Computed values

Hf3Ga2 [P4/mbm], +3% biaxial strain in the (001) plane
functional: PBEsol
N(E) within ~0.2 eV of EF: 0.904 states/eV per atom
average in-plane stress (tensile positive): 2.026 GPa

PtRhV₂ [P4/mmm]
functional: HISS
remark: without LO-TO splitting
highest optical phonon frequency at Γ: 314 cm-1

C₄H₆N₂S₂Si [Pmmn]
functional: r2SCAN+D3(BJ)
atomic volume: 13.0 A^3/atom

Ir₃Fe [P6₃/mmc], constrained to the WIr₃ lattice
functional: HSE06
net spin moment: 0.98 μB per atom

tin carbide (SnC) [R3m]
functional: r2SCANh
computed minimum direct energy gap: 1.538 eV

ZrPb₂O₂Se₂ [I4/mmm], +3% strain applied along the [110] axis
functional: HSE06
average lateral strain: -0.672 %

Al₄CN₂S [I4̄2m]
functional: r²SCAN
atomic volume: 12.6 A^3/atom

ordered Hg₀.₅Zn₀.₅S₀.₂₅Se₀.₇₅ [R3m]
functional: PET-OMAD-S (machine-learned potential)
polycrystalline shear modulus in the Voigt-Reuss-Hill approximation: 19.48 GPa
Young's modulus (Voigt–Reuss–Hill average): 52.39 GPa
elastic constant C11: 81.13 GPa
elastic constant C12: 39.07 GPa
elastic constant C13: 40.30 GPa
elastic constant C33: 108.5 GPa

Ag₄SeF₂ [I4/mmm]
functional: vdW-DF-cx
atomic volume: 20.2 A^3/atom

NaTbSe2 [R-3m]
functional: WC
max. atomic spin moment ms: 5.876 μB

BiCdRbBr₆ [P312], constrained to the CsCdBiBr₆ lattice
functional: HSE06
B0: 8 GPa

KIn2TiCl6 [R3]
functional: PBEsol
heat of formation: -1.36 eV atom⁻¹

Re₂WS₂Se₂Te₂ [P3m1]
functional: rVV10
heat of formation: -0.16 eV atom⁻¹

Li₂Ge₂S₃ [C2/m]
functional: PBEsol
strong optical absorption onset E_onset at 10 μm⁻¹: 1.754 eV
reflectance at 589 nm: 40.13 %
index of refraction at 589 nm: 4.067
absorption index k at 589 nm: 1.223
index of refraction at 193 nm: 1.609
absorption index k at 193 nm: 1.785

HfCs₂F₄Br₂ [C2/m], (001) plane strained biaxially by +1%
functional: HSE06
computed bandgap: 6.28 eV

Cr₅Si [Cmmm], at a pressure of 5 GPa
functional: PBEsol
remark: doubtful
net spin moment: 0.28 μB per atom